DFT results

ωB97M-V/SMD//B3LYP-D4 gives the H3PO4-facilitated rupture of the Si–N linkage SiF2-NH by H2O in a cyclic SiF2NH(SiH2NH) cluster model of silicon nitride under aqueous conditions (3 additional explicit H₂O, etchant at 1 mol L⁻¹, associative reaction path) (remark: this method missed its lab check; another path, with a much lower barrier, may be taken instead; ωB97M-V's Si-N barriers are far below those from measured etch rates) a ΔG‡ component at 25 °C from the electronic energy in vacuum of 1.1 kJ/mol, a continuum solvation component of the Gibbs free energy barrier at 25 °C of 33.8 kJ/mol, a ΔZPE‡ at 25 °C of 0.9 kJ/mol, a thermal enthalpy contribution to the Gibbs free energy of activation at 25 °C of -4.5 kJ/mol and an entropy term (-TΔS) of the free energy barrier at 25 °C of 11.4 kJ/mol.
LDA predicts that AlGaSeTe2 in a single α-In2Se3-type layer with bottom-up stacking Te, Al, Se, Ga, Te (relaxed from a polar start, tetrahedral metal below and octahedral metal above) (remark: not checked against measurements; the polar form is unstable; another form is lower than the polar one) has a vacuum-aligned VBM (upper-side vacuum) of -5.549 eV and a CBM vs. vacuum (top surface) of -5.086 eV.
PBE0-D3(BJ)//ωB97X-D3(BJ) predicts that gaseous Ru(CH3)2Cl2 has a ΔEST (singlet minus triplet) of 19.0 kJ/mol.
r²SCAN+rVV10 gives an N atom (bonded to 2 C and Hf) of intact adsorbed Hf(NEtMe)4 on bare β-Si3N4 (0001) surface (adsorbate coverage of 0.67 per nm²) (remark: the surface is metastable, as it has a lower form; partly dissociated, with a bond stretched by over 18%) a shortest N–C bond length of 1.45 Å, a longest N–C bond length of 1.46 Å, a N-Hf bond distance of 2.12 Å and a height h above the top non-H atom of the adsorbate-free slab of 3.2 Å.
HSE06 on r²SCAN geometries predicts that Ni substituting for Si at an undissociated 60° dislocation in silicon in Fd-3m (Burgers vector 1/2⟨110⟩, line along ⟨110⟩, glide plane (111), core structure: glide set, with a 5/7 ring and its core atoms paired along the line, one defect per 15.4 Å of line) (remark: the same calculation in r2SCAN missed its lab check) has a binding energy to the dislocation (positive = attractive) at a Fermi level 0.23 eV above the VBM of 2.22 eV and a binding energy to the dislocation (positive = attractive) at a Fermi level 0.73 eV above the VBM of 2.06 eV.
PW6B95-D3(BJ)//ωB97X-D3(BJ) predicts that the pre-reaction complex of the gas-phase insertion RhCl(PF3)2 + SiCl2 → Rh(SiCl3)(PF3)2 (spin singlet) (remark: not checked against measurements) has a H_rel (298 K, separated reactants as zero) of -139.4 kJ/mol.
HISS predicts that an O vacancy close to the o-HfO2(100)/a-SiO2 heterointerface (within a-SiO2, 3.3 Å beyond interface 2, first shell of 2 Si) (remark: one site in one model; shallow levels aren't counted) has a thermodynamically stable charge state at EF = E_VBM of orthorhombic HfO2 of 2 e and a lowest-energy charge state with the Fermi level at the conduction-band minimum of orthorhombic HfO2 of 0.00 e.
rev-vdW-DF2 gives HCOOH* → COOH* + H* on Cp-precovered Ru(0001) (1.3 Cp/nm²) (supercell area of 1.59 nm²) a transition-state C–H bond length for the bond being broken of 1.37 Å, a magnitude of the TS imaginary frequency with the slab atoms held fixed of 398 1/cm, a net Bader charge of the adsorbate at the transition state of -0.60 e and a change in forward activation energy on including zero-point energy of -0.13 eV.